Calculated properties

* ZnV$_4$(PO$_4$)$_6$ [P-1, no. 2]: r2SCAN+U E$_f$ -2.41 eV per atom
* AgMgInTe3 [Cm]: r2SCAN+rVV10 E$_f$ -0.54 eV per atom
* Na$_3$Y$_3$(BO$_3$)$_4$ [P6$_3$mc, no. 186]: r2SCAN+rVV10 E$_f$ -3.02 eV per atom
* La$_3$ZrO [Pm-3m, no. 221]: DFT (PBEsol) E$_f$ -1.09 eV per atom
* TaV2C [C2/m]: r2SCAN meta-GGA E$_f$ -0.41 eV per atom
* Cu$_4$NiS$_4$ [I-42m, no. 121]: r2SCAN meta-GGA E$_f$ -0.29 eV per atom
* rock-salt ScN [Fm-3m]: r2SCAN meta-GGA E$_f$ -2.18 eV per atom; vs experiment: formation enthalpy -75 kcal/mol (298 K)
* CaAuIn [Pnma, no. 62]: r2SCAN meta-GGA E$_f$ -0.77 eV per atom
* Mg4ZnO5 [C2/m]: vdW-DF3-opt2 E$_f$ -2.64 eV per atom
* TaZnAl [Amm2, no. 38]: r2SCAN meta-GGA E$_f$ -0.32 eV per atom
* Al1 Fe2 Nd1 [Pmma, No. 51]: r2SCAN meta-GGA E$_f$ -0.18 eV per atom
* MnGa(BO$_3$)$_2$ [P-1, no. 2]: r2SCAN+U E$_f$ -2.38 eV per atom
* GdTaSi [I4/mmm]: r2SCAN meta-GGA E$_f$ -0.62 eV per atom
* TiV$_6$Mo$_5$ [Cmmm, no. 65]: r2SCAN meta-GGA E$_f$ -0.10 eV per atom
* Fe$_2$Ni$_7$ [P-31m, no. 162]: r2SCAN meta-GGA E$_f$ -0.04 eV per atom
* BaLa$_8$Co$_4$ [I4/m, no. 87]: r2SCAN meta-GGA E$_f$ 0.03 eV per atom